Simulation summary

[DFT (r2SCAN)] UCuGe (P-6m2): Fermi-level density of states g(E_F) in the presence of SOC = 0.88 per eV per atom
[DFT (r2SCAN)] SrAuSn3 (I4mm): Fermi-level density of states g(E_F) in the presence of SOC = 0.26 per eV per atom
[DFT (r2SCAN)] CePuPt2As2 (P-3m1): Fermi-level density of states g(E_F) in the presence of SOC = 0.44 per eV per atom
[DFT (r2SCAN)] monoclinic PSc4SeTe2 (P2/m, #10): Fermi-level density of states g(E_F) in the presence of SOC = 0.49 per eV per atom
[DFT (r2SCAN)] orthorhombic LaPt2Sc (Amm2, #38): Fermi-level density of states g(E_F) in the presence of SOC = 0.59 per eV per atom, cohesive energy including spin-orbit coupling = 5.70 eV/atom
[DFT (r2SCAN)] Hf3Pd12Cu (P4/mmm): Fermi-level density of states g(E_F) in the presence of SOC = 0.39 per eV per atom
[r²SCAN+rVV10] Ac4Ir2Se (R-3m): Fermi-level density of states g(E_F) in the presence of SOC = 0.20 per eV per atom
[DFT (r2SCAN)] V4AuGaN2 (P-6m2): Fermi-level density of states g(E_F) in the presence of SOC = 0.51 per eV per atom
[DFT (r2SCAN)] orthorhombic Ge2IrPt (Pmn21, #31): Fermi-level density of states g(E_F) in the presence of SOC = 0.15 per eV per atom
[DFT (r2SCAN)] TiCoPtZn (F-43m): Fermi-level density of states g(E_F) in the presence of SOC = 0.32 per eV per atom, cohesive energy including spin-orbit coupling = 4.61 eV/atom
[DFT (r2SCAN)] tetragonal SbSc2Se (P4/mmm, #123): Fermi-level density of states g(E_F) in the presence of SOC = 0.45 per eV per atom
[DFT (r2SCAN)] rhombohedral AuCa2Rh3 (R-3m, #166): Fermi-level density of states g(E_F) in the presence of SOC = 0.63 per eV per atom
[DFT (r2SCAN)] tetragonal Pt15SbZn4 (P4/mmm, #123): Fermi-level density of states g(E_F) in the presence of SOC = 0.83 per eV per atom
[DFT (r2SCAN)] orthorhombic Au6Pd5Sc (Immm, #71): Fermi-level density of states g(E_F) in the presence of SOC = 0.43 per eV per atom
[DFT (r2SCAN)] Ca8IrBi2 (C2/m): Fermi-level density of states g(E_F) in the presence of SOC = 0.39 per eV per atom
[DFT (r2SCAN)] orthorhombic CaPtYZn (Amm2, #38): Fermi-level density of states g(E_F) in the presence of SOC = 0.59 per eV per atom, cohesive energy including spin-orbit coupling = 3.96 eV/atom
[DFT (r2SCAN)] hexagonal Nb3S6TeTl2 (P-62m, #189): Fermi-level density of states g(E_F) in the presence of SOC = 0.43 per eV per atom
[r²SCAN+rVV10] monoclinic AuBr5Ga (C2/c, #15): Fermi-level density of states g(E_F) in the presence of SOC = 0.05 per eV per atom
[r²SCAN+rVV10] Ba4ZnBi4 (P42/nmc): Fermi-level density of states g(E_F) in the presence of SOC = 0.74 per eV per atom
[DFT (r2SCAN)] rhombohedral Fe3Hf2V (R-3m, #166): Fermi-level density of states g(E_F) in the presence of SOC = 0.71 per eV per atom, cohesive energy including spin-orbit coupling = 5.28 eV/atom
[r²SCAN+rVV10] monoclinic Al2Br8Tl (C2/m, #12): Fermi-level density of states g(E_F) in the presence of SOC = 0.38 per eV per atom
[DFT (r2SCAN)] Sr3Ir3Ga8 (Immm): Fermi-level density of states g(E_F) in the presence of SOC = 0.45 per eV per atom
[DFT (r2SCAN)] orthorhombic Al5IrLaPt (Imm2, #44): Fermi-level density of states g(E_F) in the presence of SOC = 0.32 per eV per atom, cohesive energy including spin-orbit coupling = 5.08 eV/atom
[r²SCAN+rVV10] monoclinic PdRbS3Th (P21/m, #11): Fermi-level density of states g(E_F) in the presence of SOC = 0.13 per eV per atom